Simulation summary

LiInO2 in I41/amd by DFT-LDA → average volume per atom 10.5 Å3/atom
Ga₂In₂As₃Sb in P3m1, trigonal by DFT-LDA (remark: doubtful: it includes the strain energy of another functional's geometry) → formation enthalpy -0.14 eV per atom
Zr₂Ge₂PBr in P4mm, tetragonal by PET-MAD-S 1.6 (machine-learned potential) (remark: without LO-TO splitting) → highest optical phonon frequency at Γ 270 cm⁻¹
MnNi₄Ge₃ in I4/mmm, tetragonal by GGA-PBEsol (remark: doubtful) → calculated VBM–CBM gap 0.00 eV